reconstruction of clean monoclinic HfO$_2$(001) in which 2 Cl were then put in place of O at 5.7 per nm², recoil ejection of HfCl4 from the surface, kick along the outward normal to the group HfCl4 as a whole with ligands that it shared with its neighbours, which has 2 Hf-O and 3 Cl-Hf bonds to the surface and whose Hf lies 2.26 Å below the highest atom, 1.06 nm² cell at 0 K, one trajectory after a recoil of 6.713 eV; r2SCAN molecular dynamics (remark: may be off, as the trajectory didn't conserve energy well); upward displacement of the HfCl$_4$ after 806.02 fs 3.51 Å; upward displacement of the HfCl$_4$ after 893.02 fs 4.01 Å; upward displacement of the HfCl$_4$ after 980.01 fs 4.52 Å; upward displacement of the HfCl$_4$ after 1064.01 fs 5.01 Å